Task: estimate the B2GP-PLYP-D3(BJ)//ωB97X-D3(BJ) result for gaseous SnMe3(OiPr) (name: isopropoxotrimethyltin) (remark: not checked against measurements).
Answer: vertical ionization energy 9.04 eV and adiabatic ionization energy 8.46 eV

Q: What does ωB97M-V//ωB97X-D3(BJ) give for gaseous CoHF2 (name: difluorohydridocobalt) (remark: not checked against measurements)?
A: The vertical ionization energy is 11.31 eV, the adiabatic ionization energy (the cation is rearranged) is 7.94 eV, the vertical electron affinity is 2.05 eV and the adiabatic electron affinity is 2.99 eV.

Q: What does B2GP-PLYP-D3(BJ)//ωB97X-D3(BJ) give for gaseous RhH(PF3) (name: hydrido(trifluorophosphine)rhodium) (remark: not checked against measurements)?
A: The vertical ionization energy is 8.43 eV, the adiabatic ionization energy is 8.13 eV, the vertical electron affinity is 0.65 eV, the adiabatic electron affinity is 1.50 eV and the anion vertical detachment energy is 2.92 eV.

Task: estimate the PBE0-D3(BJ)//ωB97X-D3(BJ) result for gaseous SeHPh (name: hydrido(phenyl)selenium) (remark: not checked against measurements).
Answer: vertical ionization energy 8.04 eV and adiabatic ionization energy 7.98 eV